formula  system  theory  remark  ¹⁷O quadrupole coupling constant (C_Q) [MHz]
low-density amorphous InGaZnO₄ (4.75 g/cm³)  O atom (bonded to 2 Ga and 1 Zn; 2.39 Å from the defect) at an O vacancy (charge +2; the missing O was bonded to 1 In and 2 Ga; nearest metals Ga at 1.9 Å, Ga at 2.0 Å, In at 2.4 Å, Ga at 3.3 Å and Ga at 3.5 Å)  LAK on r2SCAN geometries  such values missed their lab check; a learned potential made the glass; the sign means little, as η is near 1  -4.61